Simulation summary

- clean diamond(001)-2×1, neutral P atom on C's site, 1.01 nm² supercell: r²SCAN+rVV10 (remark: a carrier lies partly on the slab's underside; a structure isn't fully relaxed; its electronic state is in doubt; the reference's carrier lies at the surface, so it depends on that one's depth) q$_{Bader}$(P), second atomic layer 2.98 e
- Au atom inserted into amorphous TiN, largest interstitial voids as initial sites, relaxed, arithmetic mean over sites: PBEsol on r²SCAN geometries (remark: the same calculation in r2SCAN missed its lab check; a learned potential made the glass; other atoms move most in some hops; some hops don't start from their lowest state; an estimate, as the glass settled further at some sites; the glass settled further at some sites; single hops understate the barrier to diffusion) transition-state solution energy for the easiest hop, relative to bulk gold 3.92 eV
- zirconium disilicide (ZrSi$_2$) [Cmcm, no. 63], rearranged defect that replaces one Zr with B: r²SCAN point-defect relaxation volume from a 216-site supercell calculation -9.2 Å^3, minimum interatomic distance between the defect atom and Si 2.07 Å, Q$_{Bader}$(B), defect atom -1.83 e
- amorphous InGaZnO$_4$ quenched at 3 K/ps, O atom (bonded to 2 In and 1 Ga; 2.82 Å from the defect) at an O vacancy holding one H (charge -1; as H on metal; the missing O was bonded to 3 Ga; nearest metals Ga at 1.7 Å, Ga at 2.0 Å, Ga at 2.2 Å, Ga at 3.0 Å and Zn at 3.3 Å): r²SCAN (remark: not checked against measurements; a learned potential made the glass; metals trap two of the electrons, and in HSE06 such forms are almost never as stable as charge +1; without the cell's charged background, about 0.2 eV higher per unit of positive charge; with the core hole its sign may differ) ΔE$_B$(O 1s, initial state) with respect to the pristine-film O average -0.85 eV, O 1s BE shift (initial state only, same atom, defective minus pristine) 0.01 eV
- iridium (Ir) [Fm-3m, no. 225], Mn_Ir-C_i pair, supercell of 108 sites, pair distance 2.05 Å, 4 shared host neighbours, C with 5 neighbouring Ir: r²SCAN closest C-Ir contact 2.01 Å
- NH$_3$ adsorbate on Ru(10-15) precovered with ethylcyclopentadienyl at an areal density of 1.8 nm⁻², supercell area of 1.69 nm²: rev-vdW-DF2 (remark: this method missed its lab check on clean surfaces; the clean surface's cell may differ in width) adsorption energy penalty vs. the clean surface (positive = weaker binding) 0.36 eV
- reaction of PtF$_6$ with H$_2$O$_2$ to form Pt(OOH)F$_5$ and HF in the gas phase: PBE0-D3(BJ)//ωB97X-D3(BJ) (remark: the same calculation in ωB97M-V missed its lab check on transition metals' reaction enthalpies; a species has a lower, rearranged form; strong spin-orbit coupling is left out) enthalpy of reaction at 298 K -171.6 kJ mol⁻¹
- gaseous SiH2(nPr), name: dihydrido(propyl)silicon: G0W0@ωB97X-D3(BJ)//ωB97X-D3(BJ) (remark: not checked against measurements) E$_B$ of occupied level 1 (numbered from the HOMO, degenerate levels grouped) 8.2 eV, E$_B$ of occupied level 2 (numbered from the HOMO, degenerate levels grouped) 11.0 eV, E$_B$ of occupied level 3 (numbered from the HOMO, degenerate levels grouped) 11.3 eV, E$_B$ of occupied level 4 (numbered from the HOMO, degenerate levels grouped) 12.1 eV, E$_B$ of occupied level 5 (numbered from the HOMO, degenerate levels grouped) 12.3 eV, E$_B$ of occupied level 6 (numbered from the HOMO, degenerate levels grouped) 12.5 eV
- thermal ALD of TiSi2 on Si-terminated C49-TiSi2(021) (axes a < c < b) from Ti(N(CH3)2)2Cl2, then SiH2I2, doses: 10 Pa for 2 s then 100 Pa for 10 s, with 5 s purges: a mean-field microkinetic model on optB88-vdW//rev-vdW-DF2 (worse than guessing on published processes) (remark: this model missed its lab check; growth from the precursor alone may be false; the model has no sink for the precursor's carbon, so any that stays limits growth; some by-products' volatility is assumed; no growth of TiSi2, with solid TiN favoured; that may be false, as this functional puts deposition too far uphill) net number of Si atoms deposited per unit area per cycle at 100 °C 0.00 atoms/nm², net number of Ti atoms deposited per unit area per cycle at 100 °C 0.00 atoms/nm²
- CoCl$_2$* → CoCl* + Cl* step on CoSi$_2$(111) with Si termination and 9.0 Cl per nm² preadsorbed, supercell area of 1.12 nm²: r²SCAN+rVV10//rev-vdW-DF2 (remark: the same calculation in rev-vdW-DF2 missed its lab check on clean surfaces' barriers; the saddle has no imaginary mode on a rigid slab; the surface itself rearranges; the layer rearranges into a higher form than its reference, and a lower one may exist; may include a further rebuilding of the surface; any barrier to entering the layer is left out; the saddle is mainly another motion than the bond's breaking) TS energy vs. gas-phase reactant 0.28 eV
- tantalum carbide (TaC) [Fm-3m, no. 225], Ir$_\text{C}$ defect: optB86b-vdW on r²SCAN geometries (remark: not checked against measurements) solution energy of Ir relative to bulk Ir and diamond 4.90 eV
- β-Si$_3$N$_4$(0001) surface without terminating groups, etch step *Si + *NH2 + HBr(g) → *Si-Br + NH3(g) (HBr turning NH2 into NH3; once the site has reacted with 2 HBr), cell area 1.50 nm²: r²SCAN+rVV10 (remark: a ligand bridges two atoms, which the equation doesn't show; the surface is metastable, as it has a lower form) ZPE contribution to the overall reaction energy (reactants and products both separated) 0.05 eV
- amorphous In-Zn oxide (In:Zn = 1:5), Zn atom (bonded to 5 O at 2.00 to 2.16 Å), defect-free, quenched sample 3: r²SCAN (remark: such values missed their lab check; a learned potential made the glass) C_Q(⁶⁷Zn) 19.0 MHz, asymmetry parameter η of the electric field gradient tensor 0.62
- a 2-atom Zn cluster on α-cristobalite SiO2(101) with 2.4 OSiMe3 and 2.4 OH per nm², lowest form found, unreacted with the surface: HSE06+D3(BJ)//r²SCAN+rVV10 (remark: the same calculation in r2SCAN+rVV10 missed its lab check; may include a change of the surface itself; an atom lies within the surface) energy released per atom on forming the adsorbed cluster from free gas-phase atoms (positive if exothermic) 0.32 eV
- SiH$_3$Cl* → SiH$_2$Cl* + H* on Si-terminated RhSi(011) (MnP type, b < a < c) with 10.1 F nm⁻² preadsorbed, supercell area of 1.58 nm²: optB88-vdW//rev-vdW-DF2 (remark: the same calculation in rev-vdW-DF2 missed its lab check on clean surfaces' barriers; the layer has a lower arrangement that the search missed; the saddle has no imaginary mode on a rigid slab; the surface itself rearranges; counts from the reactant's rearranged layer; may include a further rebuilding of the surface; any barrier to entering the layer is left out; the saddle is mainly another motion than the bond's breaking) TS energy vs. gas-phase reactant -0.54 eV
- reaction of [Pt(OH)$_4$(H$_2$O)$_2$] with C$_3$H$_4$O$_4$ in water to give [Pt(C$_3$H$_2$O$_4$)(OH)$_2$(H$_2$O)$_2$] and 2 H$_2$O, ligand, in any protonation state: malonate: ωB97M-V/C-PCM//B3LYP-D4 with no outer waters (remark: not checked against measurements, and ωB97M-V/SMD's mean absolute error on binding constants is 9.3 log units) decadic logarithm of K$_{eq}$ at 25 °C 9.0
- oxygen vacancy in amorphous mixed Ga–Zn oxide, metal ratio Ga:Zn = 5:1, site-averaged (6 sites), O site coordinated by 2 Ga + 1 Zn: HSE (remark: a learned potential made the glass; not checked against measurements) E$_a$,min (single vacancy hop, q = +2) 0.77 eV
- theta-Al2O3 [C2/m], Ga on Al's site next to a vacancy of Al, charge -2, spin 1/2, on the Al site with 4 O at a mean 1.77 Å and the Al site with 4 O at a mean 1.77 Å, about C1 symmetry, nucleus: O with 4 Al at 1.80 to 2.04 Å, 2.6 Å from the atom with the most spin: HSE site-projected net spin of p character (PAW sphere) 0.028 electrons
- amorphous SiBCN with 8% H (modelled as Si28B24N54C8H10), reaction B-N + CH3OH → B-OCH3 + H-N of one molecule with one B-N bond, at one 1.46 Å bond picked for a low transition state, with the attacked B bonded to 2 N and 1 C, and the leaving N to 1 B and 2 Si at angles of 109° and 114° to the bond, at the transition state: r²SCAN+rVV10 (remark: the glass is a bond-switching model; the attacked bond doesn't fully break) wavenumber of the imaginary mode with the remaining glass immobilised 1211 cm^-1, interatomic distance from the attacked B center to the leaving-group N 1.62 Å, distance from the molecule-derived O to the attacked B site 1.62 Å, distance between the O of the molecule and the transferred H 1.21 Å, distance of the transferred hydrogen atom from the leaving nitrogen atom 1.30 Å
- amorphous In2O3, In atom (bonded to 4 O; to 5 O without the defect; 2.31 Å from the defect) at an O vacancy with one H 2.6 Å away (charge -1; as H on metal; the missing O was bonded to 4 In; the metals nearest to the vacant site are In at 1.8 Å, In at 2.1 Å, In at 2.3 Å, In at 3.0 Å and In at 3.9 Å): r²SCAN (remark: such values missed their lab check, which had only other elements; a learned potential made the glass; it may ionize in a larger cell; metals trap two of the electrons, and in HSE06 such forms are almost never as stable as charge +1) ¹¹⁵In C_Q -149 MHz, asymmetry parameter η of the electric field gradient tensor 0.43
- F diffusion along the Σ5 (001) twist grain boundary in fcc Rh: GGA-PBEsol (remark: the same calculation in r2SCAN missed its lab check) F_Rh–V_Rh pair migration barrier along [310] 1.16 eV, F_Rh–V_Rh pair migration barrier along [-130] 1.18 eV, interstitial F migration energy along [310] 0.82 eV, interstitial F migration energy along [-130] 0.82 eV
- silicon carbide (SiC) [P6$_3$mc, no. 186], C PKA, 4H, [0.01 0.04 -0.05 1] PKA from one of the symmetry-inequivalent sites, CN = 4 (Si), 192-atom box, 0 K, E$_{PKA}$ = 67.5 eV, 69° off a NN direction, impact parameter b = 0.1 Å for Si at 3.1 Å downrange, single run: r²SCAN molecular dynamics PKA kinetic energy at t = 269.81 fs 0.93 eV, PKA kinetic energy at t = 405.25 fs 1.61 eV, PKA kinetic energy at t = 609.22 fs 0.18 eV
- third transition state in the aqueous cleavage of the Si-N bond of Si(NHSiH3)(NH2)2-NHSiH3 (a cluster model of silicon nitride) by OH⁻ with N(CH3)4⁺, 3 further explicit waters, etchant at 1 mol/L, its parts already together, associative path; at this point: Si-N breaks: ωB97M-V/SMD//B3LYP-D4 Si–N(leaving group) Wiberg bond index 0.21, intrinsic atomic orbital (IAO) charge on the Si center 1.74 e, q$_{IAO}$(leaving N) -0.98 e
- zircon-type hafnium silicate, F$_\text{O}$–P$_\text{Si}$ center, most stable configuration of each charge state: HSE (remark: the pair may not be bound; not checked against measurements) ΔE$_{form}$ at ε$_{vol}$ = -1.5% (hydrostatic), q = +2, E$_F$ at VBM 34 meV, ΔE$_{form}$ at ε$_{vol}$ = +1.5% (hydrostatic), q = +2, E$_F$ at VBM -36 meV, strain-induced shift in formation energy under -2% in-plane biaxial strain on (001), q = +2, E$_F$ = E$_{VBM}$ 66 meV, strain-induced shift in formation energy under +2% in-plane biaxial strain on (001), q = +2, E$_F$ = E$_{VBM}$ -84 meV, change in defect formation energy at -1% strain under uniaxial stress along [100] for charge state +2, most favorable orientation, Fermi level at the VBM -11 meV, change in defect formation energy at +1% strain under uniaxial stress along [100] for charge state +2, most favorable orientation, Fermi level at the VBM -52 meV